Simulation summary

CrTaN2 (R3m, no. 160) | DFT (r2SCAN) | magnetic moment 0.0 Bohr magnetons per atom
YbYI5 (C2/m, no. 12) | r²SCAN+rVV10 | magnetic moment 0.0 Bohr magnetons per atom
FeCoNi2B2 (Fmm2, no. 42) | DFT (r2SCAN) (remark: the magnetic order is undecided) | magnetic moment 0.7 Bohr magnetons per atom
FeOsO4 (P-421m, no. 113) | DFT (r2SCAN) | magnetic moment 0.0 Bohr magnetons per atom
D019 WCo3 (P63/mmc) | DFT (r2SCAN) | magnetic moment 0.0 Bohr magnetons per atom
TiGeNbTe4 (Cm, no. 8) | r²SCAN+rVV10 | magnetic moment 0.0 Bohr magnetons per atom
AgO (C2/m, no. 12) | DFT (r2SCAN) | magnetic moment 0.0 Bohr magnetons per atom
Ni3As2 (Imm2, no. 44) | r²SCAN+rVV10 | magnetic moment 0.0 Bohr magnetons per atom
Lu5Cu3O12 (Pc, no. 7) | r²SCAN+U | magnetic moment 0.0 Bohr magnetons per atom
ZnGa2As2 (P-3m1, no. 164) | r²SCAN+rVV10 | magnetic moment 0.0 Bohr magnetons per atom
Zr5Ge4 (P41212, no. 92) | DFT (r2SCAN) | magnetic moment 0.0 Bohr magnetons per atom
Sr2LaTaO6 (P21/c, no. 14) | DFT (r2SCAN) | magnetic moment 0.0 Bohr magnetons per atom
Ba2NiCoN2 (C2/m) | DFT (r2SCAN) | magnetic moment 0.0 Bohr magnetons per atom
FeCuAsI (Cm, no. 8) | r²SCAN+rVV10 | magnetic moment 0.0 Bohr magnetons per atom
RbNaCoMnSe3 (Cm, no. 8) | DFT (r2SCAN) (remark: the magnetic order is undecided) | magnetic moment 0.3 Bohr magnetons per atom
GeTeSe (P21/m, no. 11) | rev-vdW-DF2 | magnetic moment 0.0 Bohr magnetons per atom
Zn2V4O9 (P-1, no. 2) | r²SCAN+U | magnetic moment 0.4 Bohr magnetons per atom
Y2MnBBi (P4/mmm, no. 123) | r²SCAN+rVV10 | magnetic moment 0.1 Bohr magnetons per atom
Rb2AgO(NO3) (Pmm2) | DFT (r2SCAN) | magnetic moment 0.0 Bohr magnetons per atom
Ti2Nb6O11 (C2/m, no. 12) | r²SCAN+U | magnetic moment 0.0 Bohr magnetons per atom
Th4AuAs3 (Cmcm, no. 63) | r²SCAN+rVV10 | magnetic moment 0.0 Bohr magnetons per atom
MnZr3N5 (P1, no. 1) | DFT (r2SCAN) | magnetic moment 0.0 Bohr magnetons per atom
La2AlCr2N5 (P21/c, no. 14) | DFT (r2SCAN) | magnetic moment 0.0 Bohr magnetons per atom
YCrNbO7 (R-3, no. 148) | r²SCAN+rVV10 | magnetic moment 0.0 Bohr magnetons per atom